First-principles data

TaN [Fm-3m, #225], on the lattice of VN; vdW-DF; density of states within about 0.2 eV of the Fermi level: 0.310 states/eV per atom; mean Fermi velocity: 12.02 10⁵ m/s